Heusler LiPd2Ge (Fm-3m) by rSCAN -> electronic density of states near the Fermi level (within about 0.4 eV) 0.428 states/eV per atom
B1 scandium phosphide, neutral missing phosphorus atom, 32-atom cell by r2SCAN -> electronic density of states near the Fermi level (within about 0.4 eV) 0.215 states/eV per atom
Co2Al3 (C2/m, No. 12), substitutional iron impurity at the cobalt site, 16.7% Fe by PBE -> electronic density of states near the Fermi level (within about 0.4 eV) 0.575 states/eV per atom
NiAl (Cmmm), Pd substituting for Ni, under -2% of biaxial strain in the (110) plane, 12.5% Pd by PBE -> electronic density of states near the Fermi level (within about 0.4 eV) 0.411 states/eV per atom
TiW3Fe8 (P3m1, No. 156) by r2SCAN -> electronic density of states near the Fermi level (within about 0.4 eV) 1.309 states/eV per atom
ZnBi (Pbca, No. 61) by PBE -> electronic density of states near the Fermi level (within about 0.4 eV) 0.122 states/eV per atom
HfNbCrN3 (P3m1, No. 156) by LAK (remark: doubtful) -> electronic density of states near the Fermi level (within about 0.4 eV) 0.147 states/eV per atom
TiPt2S2Se4 (P3m1, No. 156), substitutional arsenic impurity at the selenium site (site 4 of 4), 6.25% As by optB88-vdW -> electronic density of states near the Fermi level (within about 0.4 eV) 0.362 states/eV per atom
PtNi3Al4 (P4/mmm, No. 123), neutral missing aluminum atom (13-fold site), 32-atom cell by r2SCAN -> electronic density of states near the Fermi level (within about 0.4 eV) 0.422 states/eV per atom
HfZr3TiN5 (R3m, No. 160), substitutional lead impurity at the hafnium site, 1 in 4 by PBE -> electronic density of states near the Fermi level (within about 0.4 eV) 0.322 states/eV per atom
ferrite (iron), substitutional lithium atom, 3.12% Li by PBEsol -> electronic density of states near the Fermi level (within about 0.4 eV) 0.964 states/eV per atom, spin polarization near the Fermi level 26.06 %, total magnetization of the cell 66.47 μ_B, maximum spin magnetic moment on a single atom 2.215 μ_B
InBP2 (R3m), Pb substituting for In, 1 in 7 by LDA -> electronic density of states near the Fermi level (within about 0.4 eV) 0.210 states/eV per atom
TaFe2 (Fd-3m, No. 227), neutral iron-on-tantalum antisite, 24-atom cell by PBE -> electronic density of states near the Fermi level (within about 0.4 eV) 1.216 states/eV per atom, spin polarization near the Fermi level -13.20 %, maximum spin magnetic moment on a single atom 2.336 μ_B
CsCl-type CaTl (Pm-3m), neutral Tl vacancy, 32-atom cell by r2SCAN+D4 -> electronic density of states near the Fermi level (within about 0.4 eV) 0.479 states/eV per atom
NbCo2Ni (P4/mmm, No. 123) by r2SCAN -> electronic density of states near the Fermi level (within about 0.4 eV) 0.410 states/eV per atom, maximum spin magnetic moment on a single atom 0.621 μ_B
W3Mo4 (R3m), Cr substituting for W (next to 4 Mo and 4 W), 1 in 12 by TPSS -> electronic density of states near the Fermi level (within about 0.4 eV) 0.574 states/eV per atom
TaMoS3Se (P3m1, No. 156), substitutional arsenic impurity at the sulfur site (site 3 of 3), 8.33% As by r2SCAN+rVV10 (remark: doubtful: the average over energy may be far from the value at the Fermi level itself, and can even change the other way) -> electronic density of states near the Fermi level (within about 0.4 eV) 0.352 states/eV per atom
NaCl-type protactinium nitride, neutral missing nitrogen atom, 32-atom cell by r2SCAN -> electronic density of states near the Fermi level (within about 0.4 eV) 0.780 states/eV per atom
palladium silicide (Pnma, No. 62), neutral missing silicon atom, 24-atom cell by PBE -> electronic density of states near the Fermi level (within about 0.4 eV) 0.292 states/eV per atom
V3MoCo4Si4 (P-43m), Ga substituting for Si (site 2 of 2), 25% Ga by r2SCAN -> electronic density of states near the Fermi level (within about 0.4 eV) 0.044 states/eV per atom
SnGeSe4 (P-3m1, No. 164), substitutional gallium impurity at the germanium site, 1 in 4 by r2SCAN+D3(BJ) (remark: doubtful) -> electronic density of states near the Fermi level (within about 0.4 eV) 0.243 states/eV per atom
SbGaSe2Te (Cm, No. 8) by r2SCAN+rVV10 -> electronic density of states near the Fermi level (within about 0.4 eV) 0.264 states/eV per atom
Si3CGe2 (Cm, No. 8), substitutional boron impurity at the carbon site (site 2 of 2), 16.7% B by PBEsol -> electronic density of states near the Fermi level (within about 0.4 eV) 0.126 states/eV per atom
VSn2SSe5, two-dimensional (2D) nanosheet by r2SCAN -> electronic density of states near the Fermi level (within about 0.4 eV) 0.318 states/eV per atom